Simulation summary

1. r-BN (space group R3m): r²SCAN+rVV10 average volume of boron atoms by Bader partitioning 1.9 Å³, average volume of nitrogen atoms by Bader partitioning 15.8 Å³
2. Ta6MoOs (space group I4/mmm): r²SCAN average volume of tantalum atoms by Bader partitioning 16.3 Å³, average volume of molybdenum atoms by Bader partitioning 16.9 Å³, average volume of osmium atoms by Bader partitioning 21.7 Å³
3. UFe2Ni intermetallic (space group P4/mmm): r²SCAN average volume of uranium atoms by Bader partitioning 17.8 Å³, average volume of iron atoms by Bader partitioning 12.0 Å³, average volume of nickel atoms by Bader partitioning 12.7 Å³
4. BaSrAgGe3 (space group Fmmm): r²SCAN average volume of barium atoms by Bader partitioning 27.7 Å³, average volume of strontium atoms by Bader partitioning 20.9 Å³, average volume of silver atoms by Bader partitioning 26.4 Å³, average volume of germanium atoms by Bader partitioning 28.4 Å³